[r2SCAN+rVV10] Ru₂Pt (R32, No. 155): density of states within about 0.2 eV of the Fermi level = 1.012 states/eV per atom
[DFT (PBE)] LiMg₂Hg (Fm-3m, No. 225): density of states within about 0.2 eV of the Fermi level = 0.258 states/eV per atom, mean Fermi velocity = 11.20 10⁵ m/s, shear modulus (Hill average) = 27.17 GPa, Young's modulus (Hill average) = 67.34 GPa, elastic constant C11 = 58.69 GPa, elastic constant C12 = 35.21 GPa
[DFT (r2SCAN)] Mn2FePtNi4 (Pmm2): density of states within about 0.2 eV of the Fermi level = 0.590 states/eV per atom, spin polarisation near the Fermi level = -38.41 %, largest spin moment on one atom = 3.641 μB
[SCAN] ThGeSe (I4/mmm, No. 139) (remark: doubtful): density of states within about 0.2 eV of the Fermi level = 0.146 states/eV per atom
[DFT (r2SCAN)] ordered Sn₀.₂₅Si₀.₂₅Ge₀.₅ (R3m, No. 160), +1.2% uniaxial strain along [0001]: density of states within about 0.2 eV of the Fermi level = 0.031 states/eV per atom
[PBEsol+SOC] Ag2CuSn (Pmm2): density of states within about 0.2 eV of the Fermi level = 0.277 states/eV per atom
[DFT (r2SCAN)] CaY₆Au (P-6m2, No. 187): density of states within about 0.2 eV of the Fermi level = 1.736 states/eV per atom
[DFT (PBEsol)] CoNi₂Si₆ (Immm, No. 71), -2% uniaxial strain along [010]: density of states within about 0.2 eV of the Fermi level = 0.149 states/eV per atom, energy relative to the unstrained cell = 2.173 meV/atom, uniaxial stress, positive in tension = -2.993 GPa
[SCAN] TiTa (R-3m, No. 166): density of states within about 0.2 eV of the Fermi level = 1.404 states/eV per atom, mean Fermi velocity = 4.374 10⁵ m/s
[DFT-LDA] MnFeTe2 (P-3m1), +1% uniaxial strain along [0001], other dimensions held (remark: doubtful): density of states within about 0.2 eV of the Fermi level = 0.642 states/eV per atom, spin polarisation near the Fermi level = -2.32 %
[DFT (PBEsol)] Pt₆InBi (P4/mmm, No. 123): density of states within about 0.2 eV of the Fermi level = 0.452 states/eV per atom
[DFT (PBEsol)] TaMoS2Se2, sheet (remark: doubtful): density of states within about 0.2 eV of the Fermi level = 0.410 states/eV per atom
[AM05] InAuO (Cmme) (remark: doubtful: it relaxed to a cell whose proportions differ from the given one's by over 8%): density of states within about 0.2 eV of the Fermi level = 0.088 states/eV per atom
[DFT (PBEsol)] As₃Se₂S (P-3m1, No. 164), at 10 GPa: density of states within about 0.2 eV of the Fermi level = 0.450 states/eV per atom
[DFT (PBE)] YLiSi (P-62m, No. 189) (remark: doubtful): density of states within about 0.2 eV of the Fermi level = 0.102 states/eV per atom
[WC] hcp Cd: density of states within about 0.2 eV of the Fermi level = 0.215 states/eV per atom, mean Fermi velocity = 13.98 10⁵ m/s, Drude plasma energy (mean over directions) = 8.036 eV, Drude plasma energy (in the basal plane) = 7.698 eV, Drude plasma energy (along c) = 8.672 eV, resistivity times mean free path, ρλ (mean over directions) = 12.00 10⁻¹⁶ Ω m²
[DFT (r2SCAN)] MnRu₃ (P4/mmm, No. 123) (remark: doubtful): density of states within about 0.2 eV of the Fermi level = 1.216 states/eV per atom, mean Fermi velocity = 4.557 10⁵ m/s
[revPBE] ordered Hf₀.₂₅Zr₀.₇₅Si (Pm, No. 6): density of states within about 0.2 eV of the Fermi level = 0.255 states/eV per atom
[DFT-LDA] MnFePd₃Ni₃ (P4mm, No. 99), -0.5% biaxial strain in the (001) plane: density of states within about 0.2 eV of the Fermi level = 0.749 states/eV per atom, spin polarisation near the Fermi level = -30.47 %, largest spin moment on one atom = 3.494 μB
[DFT (PBE)] CuNiO₂ (P4/mmm, No. 123) (remark: doubtful): density of states within about 0.2 eV of the Fermi level = 0.857 states/eV per atom, mean Fermi velocity = 4.089 10⁵ m/s
[rev-vdW-DF2] MoB (I4₁/amd, No. 141): density of states within about 0.2 eV of the Fermi level = 0.328 states/eV per atom
[AM05] α-Hf: density of states within about 0.2 eV of the Fermi level = 0.809 states/eV per atom, mean Fermi velocity = 3.798 10⁵ m/s
[DFT (PBE)] ordered Sn₀.₅Si₁.₅GeC (Cm, No. 8), -1% uniaxial strain along [001]: density of states within about 0.2 eV of the Fermi level = 0.088 states/eV per atom
[DFT (PBEsol)] hexagonal ZrP (P6₃/mmc, No. 194): density of states within about 0.2 eV of the Fermi level = 0.276 states/eV per atom